Computed values

| crystal | system | method | remark | result |
|---|---|---|---|---|
| Ruddlesden-Popper phase Ba4Zr3O10 | stress-free, space group Cmce, the ideal Ruddlesden-Popper cell's axes a ≤ b | PBEsol | its symmetry isn't settled | lattice constant a 4.182 angstrom; unit cell parameter b 4.182 angstrom; length of lattice vector c 29.983 angstrom; formula-unit volume 262.23 Å^3 |
| F on O's site in amorphous In-Ga-Zn oxide (In:Ga:Zn = 1:4:1) | at an O site originally bonded to Ga at 1.80 Å, Ga at 1.81 Å, Ga at 2.03 Å | HISS | a learned potential made the glass; not checked against measurements; one site in one model; the ion has left its site, so it's more like an interstitial near a neutral vacancy | E_CBM - E(1−/1+) -0.19 eV |
| TaN(10-11) surface reaction Ta(NH3)I2* → Ta(NH3)I* + I* (ε phase, N-terminated slab) | - | r2SCAN+rVV10//rev-vdW-DF2 | the same calculation in rev-vdW-DF2 missed its lab check | energy barrier for the surface reaction from the adsorbed initial state 0.05 eV |
| Si DB with three O nearest neighbours near the Si(001)/SiO2 interface (model #4) | 3.8 Å into the amorphous SiO2 from interface 1, total charge 0, reaction: Si• + H2 → Si-H + H | r2SCAN | one path at one site in one model; only H's modes are counted; the same calculation in HSE06 missed its lab check | zero-point energy contribution to the forward reaction barrier for hydrogen (¹H) -0.123 eV; zero-point energy contribution to the forward reaction barrier for deuterium -0.087 eV; zero-point shift of the backward barrier, protium -0.059 eV; zero-point energy correction to the reverse barrier for deuterium -0.042 eV; ZPE correction to the reaction energy (H) -0.064 eV; difference in zero-point energy between products and reactants, with deuterium -0.045 eV |
| C at the Σ3 (111)[1-10] symmetric tilt grain boundary in fcc Cu | one solute atom per 0.66 nm² | RPBE | the same calculation in r2SCAN missed its lab check | lowest segregation energy, referenced to an interstitial site in bulk Cu (negative values favour segregation) -0.03 eV |
| free-standing fluorite (Fm-3m) CeO2(110) slab with 8 cation layers | bare | r2SCAN+rVV10 | not checked against measurements; the k-mesh can miss a band edge | ionisation potential averaged over the two faces 5.10 eV; electron affinity χ (two-surface average) 3.31 eV; computed energy gap (counting any surface states) 1.79 eV |
| CHF3 on the 2×1 Si(100) surface, each dimer half NH2- and half H-terminated, with the NH2 ends all on one side of the row | coverage 0.85 per nm², intact | r2SCAN+rVV10 | - | q_ads (Bader, net) -0.03 e; vacuum level shift upon adsorption 0.24 eV |
| pristine Mo(110) | reaction Ru(EtCp)2 → C14H17Ru* + H* (by C-H scission; Ru(EtCp)2 = bis(ethylcyclopentadienyl)ruthenium) at a full inhibitor layer of (dimethylamino)trimethylsilane (bound by SiMe3(NMe2) → SiC5H14N* + ½ H2; 2.0 per nm²), less one molecule per cell,, 1.54 nm² cell, gas at 10 Pa | transition-state theory on r2SCAN+rVV10 | not checked against measurements; an unconfirmed saddle; with estimated vibrations | Arrhenius parameter E_a for the rate constant from the adsorbed state at 250 °C 0.27 eV; log10(ν / s⁻¹) of the reaction out of the adsorbed state at 250 °C 13.1; lg(k/s⁻¹) for the reaction starting from the adsorbed state, 250 °C 10.5; lg(k_rev/s⁻¹), T = 250 °C 10.3; log10 of the reactive uptake coefficient at 250 °C 0.0 |
| O vacancy in the vicinity of the a-InGaZn4O7/a-Al2O3 interface | 5.0 Å into the amorphous InGaZn4O7 from interface 1, at a site bonded to 1 Ga + 3 Zn | HSE06 | one site in one model; a metastable level; includes a wider rearrangement of the stack; this method missed its lab check | E(+1/0) − E_V, with E_V of amorphous InGaZn4O7 1.20 eV; trap level (+1/0) below E_C of a-InGaZn4O7 1.27 eV; E(+1/0) − E_V, with E_V of amorphous Al2O3 0.91 eV; trap level (+1/0) below E_C of a-Al2O3 4.53 eV |
| NH3-facilitated water attack on cluster-modeled SnO2 (Sn(OH)3-OSn(OH)3) with Sn-O bond rupture in an aqueous medium | 3 further explicit waters, etchant at 1 mol/L, hydrolysis | ωB97M-V/SMD//B3LYP-D4 | this method missed its lab check; the metal has fewer neighbors than in many solids, so may react far more easily than its film; the metal may hold too few waters; ωB97M-V's barriers on metals are below measured ones; forms with a further bridge, which can be much lower, were left out | free energy of activation ΔG_act (25 °C, max. rise from reactants or any prior minimum) 41.2 kJ/mol; log10 of the Eyring rate constant per bond (s⁻¹) at 25 °C and 1 M etchant 5.6 |
| amorphous multicomponent oxide with In, Ga and Zn cations in a mole ratio of 2:2:1 | O atom (of those within 4 Å) whose 1s level changes most at interstitial H (charge -1) | LAK on r2SCAN geometries | such values missed their lab check; a learned potential made the glass; some sites aren't minima in HSE06; some sites include a lasting rearrangement of the glass; most sites probably have a lower form | mean abs(C_Q) of ¹⁷O bonded to 3 In and 1 Ga (3 sites) 1.85 MHz; size of the quadrupole coupling C_Q of ¹⁷O (mean over the 3 sites where it's bonded to 4 In) 2.40 MHz; mean abs(C_Q) of ¹⁷O bonded to 1 In and 2 Ga (3 sites) 4.69 MHz; size of the quadrupole coupling C_Q of ¹⁷O (mean over the 4 sites where it's bonded to 1 In, 1 Ga and 1 Zn) 4.27 MHz |
| amorphous multicomponent oxide with In, Ga and Zn cations in a mole ratio of 3:1:2 | Ga atom (bonded to 4 O; 3.41 Å from the defect) at interstitial H (charge -1; as a hydroxyl; nearest metals In at 2.7 Å, In at 2.8 Å, In at 2.8 Å, Ga at 2.9 Å and Zn at 3.3 Å) | r2SCAN | not checked against measurements; a learned potential made the glass; it may ionize in a larger cell; metals trap two of the electrons, and in HSE06 such forms are almost never as stable as charge +1; without the cell's charged background, about 0.2 eV higher per unit of positive charge; with the core hole its sign may differ | Ga 1s binding energy shift in the initial-state approximation, relative to the Ga mean in the pristine film -0.34 eV; initial-state chemical shift of the Ga 1s XPS binding energy from the same atom's defect-free value -0.31 eV |